DFT results

With GGA-PBE, we obtain for ZrCuInBi in P4/nmm (-1% biaxial strain in the (001) plane) (remark: doubtful) a mean in-plane stress σ∥ (positive = tensile) of -1.583 GPa. With r²SCAN, we obtain for GeSi11 in Cm (-2.4% biaxial strain in the (001) plane) a mean in-plane stress σ∥ (positive = tensile) of -5.110 GPa.